Q: What does PBEsol give for La₂YLuO₆ [P2₁/c] (remark: doubtful)?
A: The harmonic average of the effective mass of holes over crystal directions is 1.050 m0.

Q: What does r2SCAN give for MgCu₂SiTe₃Se [Cm]?
A: The harmonic average of the effective mass of holes over crystal directions is 0.329 m0.

Task: estimate the r2SCAN result for Mg2CuAlSe4 [I-42m].
Answer: harmonic average of the effective mass of holes over crystal directions 0.966 m0

Task: estimate the LDA result for Na₂Be₂AsP [C2/m].
Answer: harmonic average of the effective mass of holes over crystal directions 0.371 m0 and E_mix (ref. NaBeP and NaBeAs, both P63/mmc) 2.531 meV per atom

Q: What does PBEsol give for LiAuH₂ [R3̄m] (remark: doubtful: the gap is so narrow that the bands may be inverted)?
A: The harmonic average of the effective mass of holes over crystal directions is 0.082 m0.

Q: What does LDA give for AgLiIn₂Se₄ [I4̄]?
A: The harmonic average of the effective mass of holes over crystal directions is 0.321 m0.

Q: What does PBEsol give for LiRhSe₂ [P3̄m1]?
A: The harmonic average of the effective mass of holes over crystal directions is 0.580 m0, the Voigt–Reuss–Hill shear modulus is 35.97 GPa, the isotropic Young's modulus in the Voigt–Reuss–Hill (VRH) scheme is 90.70 GPa, the elastic stiffness constant C11 is 148.7 GPa and the elastic stiffness constant C12 is 54.13 GPa.

Task: estimate the r2SCAN+D3(BJ)-ATM+SOC result for SrGaInS₄ [P4/nbm].
Answer: harmonic average of the effective mass of holes over crystal directions 0.948 m0